Simulation summary

Fr₂MoCuI₆ (space group Fm3̄m, #225), pressurized to 1.5 GPa by r2SCAN (remark: not the ground state; without LO-TO splitting) -> ω_max(Γ) 173 1/cm
Mg₅Pd (space group P4/mmm, #123) by PBEsol (remark: without LO-TO splitting) -> ω_max(Γ) 274 1/cm
Rb₂AuAs (space group Cmcm, #63), lattice fixed to that of Cs₂AuAs by PET-OMAD-S+D3(BJ) (machine-learned potential) (remark: doubtful: it relaxed to a cell whose proportions differ from the given one's by over 8%; without LO-TO splitting) -> ω_max(Γ) 206 1/cm
RbGeH₃ (space group R3m, #160), lattice fixed to that of CsGeH₃ by r2SCAN (remark: without LO-TO splitting) -> ω_max(Γ) 1722 1/cm